Simulation summary

- Ru(0001)-(2×2) with 0.25 ML of O in hcp sites, surface Ru atom (bonded to O and 9 Ru, and to N of the adsorbate; 1.1 Å below the adsorbate-free surface's top heavy atom; one of 2 alike) beside intact adsorbed benzotriazole, coverage 0.99 per nm²: PBEsol ΔSCF on r²SCAN+rVV10 geometries (remark: its lab check passed, but had no case like this) core-level Ru 3d5/2 binding energy (from the Fermi level, calibrated to one measured line) 280.07 eV, core-level Ru 3d5/2 binding-energy shift (relative to the substrate's own line) 0.08 eV
- bare RuAl(110), surface Ru atom (bonded to 6 Al and 4 Ru, and to Cl and Hf of the adsorbate; 0.2 Å above the adsorbate-free surface's top heavy atom) beside reacted HfCl4 (split into Cl3Hf (on Al and Ru) and Cl (on Al and Ru)), coverage 1.00 per nm²: r²SCAN ΔSCF on r²SCAN+rVV10 geometries (remark: its lab check passed, but had no case like this; its calibration, in a metal, may not carry over; other products may be lower) core-level Ru 3d5/2 binding energy (from the Fermi level, calibrated to one measured line) 278.82 eV